First-principles data

formula  system  theory  remark  E_th (thermochemical, 0 K) [eV]
gas-phase dissociative ionization e⁻ + ZrMeF3 → ZrMeF2⁺ + F + 2 e⁻  -  PBE0-D3(BJ)//ωB97X-D3(BJ)  not checked against measurements  13.96
the gas-phase dissociative electron attachment e⁻ + NbH4 → NbH3 + H⁻  -  CCSD(T)//ωB97X-D3(BJ)  not checked against measurements; a structure keeps a stray imaginary mode  2.07
gas-phase dissociative ionization e⁻ + ZrCp(OH)2 → ZrCp(OH) + OH⁺ + 2 e⁻  -  ωB97M-V//ωB97X-D3(BJ)  not checked against measurements  18.48
neutral loss of CO on electron ionization of gaseous Mo(CO)4(PF3) (products: Mo(CO)3(PF3)⁺ + CO + 2 e⁻)  -  PBE0-D3(BJ)//ωB97X-D3(BJ)  not checked against measurements  9.88
gas-phase dissociative ionization e⁻ + ZnMe(NHMe) → ZnMe⁺ + NHMe + 2 e⁻  -  r2SCAN-D4//ωB97X-D3(BJ)  not checked against measurements  10.48
the gas-phase dissociative electron attachment e⁻ + AlCl(OEt) → Al(OEt) + Cl⁻  -  r2SCAN-D4//ωB97X-D3(BJ)  not checked against measurements  -0.29
the gas-phase dissociative electron attachment e⁻ + OsOCl4 → OsCl4 + O⁻  -  r2SCAN-D4//ωB97X-D3(BJ)  not checked against measurements; a ground state's spin is unsure  3.41
gas-phase dissociative ionization e⁻ + PMe2(OtBu) → PMe2 + OtBu⁺ (rearranged) + 2 e⁻  -  r2SCAN-D4//ωB97X-D3(BJ)  not checked against measurements  9.30
neutral loss of SiH3 on electron ionization of gaseous Ge(SiH3)2 (products: Ge(SiH3)⁺ + SiH3 + 2 e⁻)  -  r2SCAN-D4//ωB97X-D3(BJ)  not checked against measurements  10.07
gas-phase dissociative ionization e⁻ + tmeda → (CH3)2NCH2CH2⁺ (rearranged) + NMe2 + 2 e⁻  parent molecule: tetramethylethylenediamine  B2GP-PLYP-D3(BJ)//ωB97X-D3(BJ)  this method's mean absolute error is over its lab check's limit  7.83
dissociative attachment process e + PtCl(CO)2 → Cl + Pt(CO)2⁻ in the gas phase  -  B2GP-PLYP-D3(BJ)//ωB97X-D3(BJ)  not checked against measurements  1.04
process e⁻ + Ti(NH2) → Ti⁻ + NH2 (DEA, gas phase)  -  PBE0-D3(BJ)//ωB97X-D3(BJ)  not checked against measurements  3.25
the gas-phase dissociative electron attachment e⁻ + AlCl2(NEtMe) → AlCl(NEtMe)⁻ + Cl  -  PBE0-D3(BJ)//ωB97X-D3(BJ)  not checked against measurements  3.31
the gas-phase dissociative electron attachment e⁻ + FeCl2 → FeCl⁻ + Cl  -  r2SCAN-D4//ωB97X-D3(BJ)  not checked against measurements  3.07
gas-phase ion-pair formation e⁻ + GeCl3(acac) → GeCl2(acac)⁺ + Cl⁻ + e⁻  acac: acetylacetonato  B2GP-PLYP-D3(BJ)//ωB97X-D3(BJ)  not checked against measurements  5.80
gas-phase dissociative ionization e⁻ + In(OMe)2 → In(OMe) + OCH3⁺ (rearranged) + 2 e⁻  -  B2GP-PLYP-D3(BJ)//ωB97X-D3(BJ)  not checked against measurements  8.26
gas-phase dissociative ionization e⁻ + Mo(iPr)F5 → MoF5⁺ + iPr + 2 e⁻  -  r2SCAN-D4//ωB97X-D3(BJ)  not checked against measurements  10.89
gas-phase dissociative ionization e⁻ + WOCl4(SMe2) → WCl4(SMe2) + O⁺ + 2 e⁻  -  ωB97M-V//ωB97X-D3(BJ)  not checked against measurements  19.22
gas-phase dissociative electron attachment e⁻ + Ru(CO)3(PMe3) → Ru(CO)3⁻ + PMe3  -  ωB97M-V//ωB97X-D3(BJ)  not checked against measurements  0.47
F⁻ production by DEA to gas-phase WSF2 with WSF as the neutral fragment  -  B2GP-PLYP-D3(BJ)//ωB97X-D3(BJ)  not checked against measurements  2.83
the gas-phase dissociative ionization e⁻ + ZnCpEt → ZnCp⁺ + C2H5 + 2 e⁻  -  B2GP-PLYP-D3(BJ)//ωB97X-D3(BJ)  not checked against measurements  10.28
the gas-phase ion-pair formation e⁻ + Te(OMe) → Te⁻ + OCH3⁺ (rearranged) + e⁻  -  r2SCAN-D4//ωB97X-D3(BJ)  not checked against measurements  7.53
F⁻ production by DEA to gas-phase BF(OH) with B(OH) as the neutral fragment  -  r2SCAN-D4//ωB97X-D3(BJ)  not checked against measurements  2.15
neutral loss of SH on electron ionization of gaseous Hf(SH)2 (products: Hf(SH)⁺ + SH + 2 e⁻)  -  ωB97M-V//ωB97X-D3(BJ)  not checked against measurements; spin-contaminated  10.76